Formula, Symmetry, Case, Method, Remark, Result
Σ9 (221)[1-10] symmetric tilt grain boundary in bcc Fe, -, -, r2SCAN, r2SCAN probably overstates its magnetism, shortest Fe-Fe distance 2.32 Å
oxygen vacancy (V_O) in amorphous indium gallium zinc oxide with In:Ga:Zn = 2:1:1, -, "model 4 (171 atoms/cell), Fermi level at EC, reservoir ½O₂", HSE06, a learned potential made the glass; not checked against measurements; the highest saddle's energy is only estimated; corrected for the glass's own relaxation, "sum of the lowest formation energy and the long-range migration barrier, charge +2 2.84 eV"
wurtzite Al₀.₆₇Sc₀.₃₃N doped with 16.7% B on the cation sites, -, "(0001)-oriented film at +1% biaxial strain, single Al₂₄Sc₁₆B₈N₄₈ special quasirandom structure", PBEsol, the same calculation in r2SCAN+rVV10 missed its lab check, electromechanical coupling coefficient k_t² 23.6 %
gas-phase reaction Al(N(CH3)2)2(iPr-amd) → Al(CH3CH(CH3)NC(CH3)NCHCH3)(N(CH3)2)2 + CH3, -, "iPr-amd: N,N'-diisopropylacetamidinate", RPBE//PBE0-D3(BJ), not checked against measurements, 298 K enthalpy of reaction 259.6 kJ mol⁻¹
t-HfO₂, -, Cr replacing Hf (Cr_Hf), DD-RSH-CAM, less sure for a partly filled d or f shell; a charge may not be stable; this method missed its lab check, double donor level (2+/+) above Ev 1.22 eV; double donor level (2+/+) below Ec 6.09 eV; donor level (+/0) above Ev 1.28 eV; donor level (+/0) below Ec 6.04 eV
α-cristobalite SiO₂ cut along the (101) plane and hydroxylated to 4.9 Q³ Si–OH groups per nm², -, "etch step (*NH)(*O)2SiF + HF(g) + NH3(g) → (*NH)(*O)SiF2 + *OH + NH3(g) (HF breaking the Si-O back bond, with NH3 as the proton's relay; NH in place of one of the site's O neighbours), 1.63 nm² slab model", r²SCAN+rVV10, "this method missed its lab check on barriers; a barrierless path may exist; a lower adsorbed state, with the proton already passed, may exist; the saddle may be that of another motion", Ea (from the adsorbed state) 1.11 eV
"In-Ga-Zn oxide (amorphous, 3:1:2 metal atomic ratio)", -, "O atom (bonded to 1 In, 1 Ga and 1 Zn; 2.38 Å from the defect) at an O vacancy holding two H (charge 0; as two H on metals; the missing O was bonded to 2 In, 1 Ga and 1 Zn; nearest metals In at 2.1 Å, In at 2.1 Å, Ga at 2.3 Å, Zn at 2.8 Å and Ga at 3.3 Å)", LAK on r²SCAN geometries, such values missed their lab check; a learned potential made the glass; includes a lasting rearrangement of the glass, C_Q (e²qQ/h) of ¹⁷O 5.22 MHz
Cl-terminated Si(100)-(2×1) (one Cl per dimer atom), -, "recoil ejection of Cl from the surface, kick 50° from the outward normal at a random open azimuth to the Cl atom, which has 1 Cl-Si bond to the surface and is outermost, 1.18 nm² cell at 0 K, one trajectory after a recoil of 5.899 eV", r²SCAN molecular dynamics, -, vertical rise Δz of Cl at 193.04 fs 3.52 Å
interstitial O₂ in low-density a-InGaZnO₄ (5.53 g/cm³), -, "EF at the conduction band minimum, O₂ gas reservoir, average for sites adjoining voids", DD-PBE0, "a learned potential made the glass; not checked against measurements, and a related check on crystals missed; without dispersion", formation energy in charge state 0 0.46 eV; formation energy in charge state -1 -0.44 eV; formation energy in charge state -2 -1.12 eV
gaseous SnF⁻, -, "triplet, anion of: tin monofluoride", B2GP-PLYP-D3(BJ)//ωB97X-D3(BJ), "the singlet is spin-contaminated, so the true gap is probably about twice this", electronic energy of the singlet state with respect to the triplet state 0.22 eV
amorphous-state HfOF₂, -, "reaction HfCl2* + F* + HCl(g) → HfCl3* + HF(g) at a top Hf atom (originally bonded to 6 F), A = 1.39 nm² per surface cell", RPBE//r²SCAN+rVV10, not checked against measurements; one site of one small amorphous model, reaction energy of the ligand's uptake 0.58 eV
CuAl, C2/m, "(100) surface, outer planes as cut: Cu/Al/Al/Cu at depths of 0.0/0.9/1.2/1.3 Å, axes: 12.1 × 4.1 × 6.9 Å", RPBE//rev-vdW-DF2, not checked against measurements, surface energy 1.40 J/m^2